DFT results

rhombohedral K₃Sc₃HfS₈ in R3̄m | r2SCAN meta-GGA | EFG Vzz (K): -2.60 ×10²¹ V/m² | quadrupole asymmetry parameter for potassium: 0.49 | K NQCC (absolute value): 3.79 MHz | frequency of the uppermost K NQR line: 1.97 MHz | EFG Vzz (Sc): -0.45 ×10²¹ V/m² | quadrupole asymmetry parameter for scandium: 0.90
monoclinic Sn₆PTe₃Se₂ in C2/m | r²SCAN+rVV10 | EFG Vzz (P): -0.85 ×10²¹ V/m² | quadrupole asymmetry parameter for phosphorus: 0.10 | EFG Vzz (Se): -5.04 ×10²¹ V/m² | quadrupole asymmetry parameter for selenium: 0.17
tetragonal LaYAg in I4mm | r2SCAN meta-GGA | EFG Vzz (Ag): -4.86 ×10²¹ V/m² | quadrupole asymmetry parameter for silver: 0.00
monoclinic antimony thiophosphate in P2₁/m | r²SCAN+rVV10 | EFG Vzz (Sb): -17.5 ×10²¹ V/m² | quadrupole asymmetry parameter for antimony: 0.25 | Sb NQCC (absolute value): 230 MHz | frequency of the uppermost Sb NQR line: 68.2 MHz | EFG Vzz (P): 1.60 ×10²¹ V/m² | quadrupole asymmetry parameter for phosphorus: 0.19
orthorhombic YRuGa in Pnma | r2SCAN meta-GGA | EFG Vzz (Y): -3.37 ×10²¹ V/m² | quadrupole asymmetry parameter for yttrium: 0.44 | EFG Vzz (Ru): 6.70 ×10²¹ V/m² | quadrupole asymmetry parameter for ruthenium: 0.09 | Ru NQCC (absolute value): 74.5 MHz | frequency of the uppermost Ru NQR line: 22.3 MHz
SrIrAs in P213 | r2SCAN meta-GGA | EFG Vzz (Sr): -0.26 ×10²¹ V/m² | quadrupole asymmetry parameter for strontium: 0.00 | Sr NQCC (absolute value): 1.88 MHz | frequency of the uppermost Sr NQR line: 0.314 MHz | EFG Vzz (As): 6.77 ×10²¹ V/m² | quadrupole asymmetry parameter for arsenic: 0.00
tetragonal CaCuZnSn₂ in I4̄m2 | r2SCAN meta-GGA | EFG Vzz (Ca): 0.62 ×10²¹ V/m² | quadrupole asymmetry parameter for calcium: 0.00 | Ca NQCC (absolute value): 0.616 MHz | frequency of the uppermost Ca NQR line: 0.132 MHz | EFG Vzz (Cu): -1.30 ×10²¹ V/m² | quadrupole asymmetry parameter for copper: 0.00
trigonal Sr₃Mg₂Cu₂Sb₄ in P3̄m1 | r²SCAN+rVV10 | EFG Vzz (Mg): 0.28 ×10²¹ V/m² | quadrupole asymmetry parameter for magnesium: 0.00 | Mg NQCC (absolute value): 1.37 MHz | frequency of the uppermost Mg NQR line: 0.411 MHz | EFG Vzz (Cu): 7.23 ×10²¹ V/m² | quadrupole asymmetry parameter for copper: 0.00
orthorhombic LaPd₂Au₁₀ in Fmmm | r2SCAN meta-GGA | EFG Vzz (La): -2.72 ×10²¹ V/m² | quadrupole asymmetry parameter for lanthanum: 0.56 | La NQCC (absolute value): 13.5 MHz | frequency of the uppermost La NQR line: 2.80 MHz | EFG Vzz (Pd): 6.44 ×10²¹ V/m² | quadrupole asymmetry parameter for palladium: 0.89
orthorhombic HfTiZn₂In in Amm2 | r2SCAN meta-GGA | EFG Vzz (Hf): -22.3 ×10²¹ V/m² | quadrupole asymmetry parameter for hafnium: 0.29 | Hf NQCC (absolute value): 1814 MHz | frequency of the uppermost Hf NQR line: 385 MHz | EFG Vzz (Ti): -3.98 ×10²¹ V/m² | quadrupole asymmetry parameter for titanium: 0.57
monoclinic CsRb₂SbBr₆ in P2₁/c | r²SCAN+rVV10 | EFG Vzz (Cs): 5.40 ×10²¹ V/m² | quadrupole asymmetry parameter for cesium: 0.79 | Cs NQCC (absolute value): 0.448 MHz | frequency of the uppermost Cs NQR line: 0.090 MHz | EFG Vzz (Rb): 2.82 ×10²¹ V/m² | quadrupole asymmetry parameter for rubidium: 0.45
monoclinic MnPd₆Ga₂ in C2/m | r2SCAN meta-GGA | EFG Vzz (Mn): -2.61 ×10²¹ V/m² | quadrupole asymmetry parameter for manganese: 0.40 | Mn NQCC (absolute value): 20.8 MHz | frequency of the uppermost Mn NQR line: 6.06 MHz | EFG Vzz (Ga): -1.61 ×10²¹ V/m² | quadrupole asymmetry parameter for gallium: 0.21
tetragonal BiSn₄Se₅ in I4 | r²SCAN+rVV10 | EFG Vzz (Bi): -57.5 ×10²¹ V/m² | quadrupole asymmetry parameter for bismuth: 0.00 | Bi NQCC (absolute value): 587 MHz | frequency of the uppermost Bi NQR line: 97.8 MHz | EFG Vzz (Sn): -3.57 ×10²¹ V/m² | quadrupole asymmetry parameter for tin: 0.18
monoclinic Rb₃K₂TlCl₆ in C2/m | r²SCAN+rVV10 | EFG Vzz (K): 0.34 ×10²¹ V/m² | quadrupole asymmetry parameter for potassium: 0.02 | K NQCC (absolute value): 0.502 MHz | frequency of the uppermost K NQR line: 0.251 MHz | EFG Vzz (Tl): 1.63 ×10²¹ V/m² | quadrupole asymmetry parameter for thallium: 0.70
trigonal KSrMoCl₆ in P3̄1c | r²SCAN+U+rVV10 | EFG Vzz (K): 0.149 ×10²¹ V/m² | quadrupole asymmetry parameter for potassium: 0.00 | K NQCC (absolute value): 0.217 MHz | frequency of the uppermost K NQR line: 0.108 MHz | EFG Vzz (Sr): 3.66 ×10²¹ V/m² | quadrupole asymmetry parameter for strontium: 0.00
monoclinic CaZrGeO₅ in C2/c | r2SCAN meta-GGA | EFG Vzz (Ca): 5.91 ×10²¹ V/m² | quadrupole asymmetry parameter for calcium: 0.63 | Ca NQCC (absolute value): 5.83 MHz | frequency of the uppermost Ca NQR line: 1.20 MHz | EFG Vzz (Zr): -13.5 ×10²¹ V/m² | quadrupole asymmetry parameter for zirconium: 0.42